When Nb₂B₃ (010) on hexagonal CdS (10-10) is calculated with r2SCAN+rVV10, the closest atomic contact across the interface is 2.57 Å and the interface dipole potential is -0.508 eV.
We ran r2SCAN+rVV10 on SrP (10-10) on BAs (110) and found that its ideal work of separation (W_sep) is 1.46 J m⁻², its closest atomic contact across the interface is 2.04 Å and its interface dipole potential is -2.46 eV.